First-principles data

According to WC, substitutional O on the F site (O_F) in sellaite (magnesium difluoride) (12.5% O) has a net spin magnetic moment per cell of 1 μB and a maximum local spin moment of 0.790 μB.
According to optPBE-vdW, substitutional Sr on the Nb site (Sr_Nb) in cubic Li₃NbO₄ (trilithium niobate) (I4̄3m) (1 in 4) has a net spin magnetic moment per cell of 3.001 μB and a maximum local spin moment of 0.575 μB.
According to TM, Au substituting for Si (site 2 of 2) in alpha-Si3N4 (P31c) (1 in 12) (remark: doubtful) has a net spin magnetic moment per cell of 0.500 μB and a maximum local spin moment of 0.101 μB.
According to optB88-vdW, substitutional Na on the Ca site (Na_Ca) in tetragonal CsCaHF₂ (P4/mmm) (1 in 6) (remark: doubtful: the moment doesn't fit the electron count, so bands are partly filled on this k-mesh) has a net spin magnetic moment per cell of 0.789 μB and a maximum local spin moment of 0.243 μB.
At the PBEsol level, substitutional Ni on the Hf site (Ni_Hf) in cubic trihafnium tetranitride (I4̄3d) (1 in 12) (remark: doubtful: the moment doesn't fit the electron count, so bands are partly filled on this k-mesh) shows a net spin magnetic moment per cell of 1.404 μB and a maximum local spin moment of 0.693 μB.
At the PBEsol level, As substituting for S (site 1 of 2) in Zn3S2Te (Cc) (1 in 12) (remark: doubtful: the moment doesn't fit the electron count, so bands are partly filled on this k-mesh) shows a net spin magnetic moment per cell of 0.777 μB and a maximum local spin moment of 0.124 μB.
According to BEEF-vdW, substitutional Ni on the Li site (Ni_Li) in tetragonal FrLiWO₄ (I4̄) (1 in 4) has a net spin magnetic moment per cell of 1.001 μB and a maximum local spin moment of 0.942 μB.
At the PBEsol level, substitutional As on the Sn site (As_Sn) in cubic dicalcium stannide (Fm3̄m) (1 in 8) (remark: doubtful: the moment doesn't fit the electron count, so bands are partly filled on this k-mesh) shows a net spin magnetic moment per cell of 0.773 μB and a maximum local spin moment of 0.020 μB.
According to r2SCAN+rVV10, substitutional Sr on the K site (Sr_K) (10-fold site) in tetragonal K₅PdO₂Br (P4/mmm) (1 in 20) (remark: doubtful: the moment doesn't fit the electron count, so bands are partly filled on this k-mesh) has a net spin magnetic moment per cell of 0.832 μB and a maximum local spin moment of 0.010 μB.
At the r2SCAN+D4 level, substitutional Ag on the Hg site (Ag_Hg) (site 1 of 2) in tetragonal BeHg₃S₄ (I4̄2m) (1 in 24) shows a net spin magnetic moment per cell of 0.920 μB and a maximum local spin moment of 0.151 μB.
According to Hartree-Fock, S substituting for O (next to 1 V) in CaV2O5 (Pmmn) (1 in 20) (remark: not the ground state) has a net spin magnetic moment per cell of 8 μB and a maximum local spin moment of 1.603 μB.
According to PBEsol, a neutral Na vacancy defect (Vac_Na) in rhombohedral NaCeSe₂ (R3̄m) (28-atom cell) has a net spin magnetic moment per cell of 6 μB and a maximum local spin moment of 0.863 μB.
According to mBEEF, substitutional Ga on the Hg site (Ga_Hg) in tetragonal Li₂HgBr₄ (P4̄2m) (1 in 4) (remark: doubtful) has a net spin magnetic moment per cell of 0.407 μB and a maximum local spin moment of 0.062 μB.
At the PBEsol level, a neutral As vacancy defect (Vac_As) (site 4 of 5) in monoclinic GaAl₅As₅Sb (Pm) (48-atom cell) shows a net spin magnetic moment per cell of 0.998 μB and a maximum local spin moment of 0.074 μB.
According to r2SCAN+rVV10, neutral H at an interstitial site (Hᵢ) in rhombohedral Rb₄MnBr₆ (R3̄c) (44-atom cell) has a net spin magnetic moment per cell of 19 μB and a maximum local spin moment of 4.636 μB.
According to r2SCAN, Hg substituting for Zn (4-fold site) in CrZnSF5 (P1) (1 in 4) has a net spin magnetic moment per cell of 12 μB and a maximum local spin moment of 2.542 μB.
At the HSE12 level, a neutral V interstitial in CsMnVCl6 (P312) (27-atom cell) shows a net spin magnetic moment per cell of 26 μB and a maximum local spin moment of 4.606 μB.
According to r2SCAN, S substituting for O (site 2 of 2) in Mg5VO6 (C2/m) (1 in 18) has a net spin magnetic moment per cell of 9 μB and a maximum local spin moment of 2.387 μB.
According to r2SCAN+D3(BJ), P substituting for O (site 2 of 2) in La3BiO6 (R-3) (1 in 24) has a net spin magnetic moment per cell of 1 μB and a maximum local spin moment of 0.532 μB.
At the r2SCAN level, substitutional Sb on the S site (Sb_S) (site 3 of 4) in rhombohedral Cd₆ZnS₄Se₃ (R3m) (1 in 12) (remark: doubtful: two programs disagree under PBEsol) shows a net spin magnetic moment per cell of 1 μB.
According to r2SCAN+D3(BJ)-ATM, a neutral Y vacancy defect (Vac_Y) in cubic KYRuH₆ (F4̄3m) (72-atom cell) has a net spin magnetic moment per cell of 3 μB and a maximum local spin moment of 0.364 μB.
According to PBEsol, substitutional F on the O site (F_O) (4-fold site) in M-type gadolinium orthotantalate (1 in 16) has a net spin magnetic moment per cell of 27 μB and a maximum local spin moment of 6.780 μB.
According to PBEsol0, substitutional As on the Te site (As_Te) in hexagonal KAuTe (P6₃/mmc) (1 in 8) (remark: doubtful) has a net spin magnetic moment per cell of 0.000 μB and a maximum local spin moment of 0.000 μB.
According to r2SCAN+D3(BJ), Au substituting for Hg in montroydite (HgO) (Pnma) (1 in 16) has a net spin magnetic moment per cell of 1 μB and a maximum local spin moment of 0.369 μB.